Computed values

Compound; Space group; Theory; Remark; Heat of formation [eV atom⁻¹]; experimental value
NbW3; No. 123; PET-MAD-S 1.6 (machine-learned potential); -; 0.0; -
Cu2InBS4; No. 82; DFT-r2SCAN; -; -0.5; -
V2MoSi; Ama2; DFT-PBEsol; -; -0.5; -
Ga5AlSb6; No. 146; MACE-MPA-0 (machine-learned potential); -; -0.2; -
Rb4TlBr5; I4; MACE-MPA-0 (machine-learned potential); -; -1.7; -
Mg2La2Ag3AuGa2; No. 5; SevenNet-0 (machine-learned potential); -; -0.4; -
YCo2BSi; No. 107; SevenNet-l3i5 (machine-learned potential); -; -0.7; -
Ti4HfC4; No. 87; r²SCAN+SOC; -; -1.0; -
SrCa2P2; No. 164; AM05; -; -1.2; -
PdPt2Sn4; No. 8; SG4; -; -0.6; -
diplatinum silicide; No. 71; rVV10; -; -0.3; Pt2Si (I4/mmm): formation enthalpy = -213 kJ/mol (298 K)
GaIn4As5; Cm; AM05; doubtful: it includes the strain energy of another functional's geometry; -0.2; -